Calculated properties

HSE06, as a correction to r²SCAN gives the (100) face of monoclinic KSc3Ta2W2O16 (space group P2/c) an ionisation energy by HSE06 of 4.34 eV and an electron affinity by HSE06 of -0.61 eV.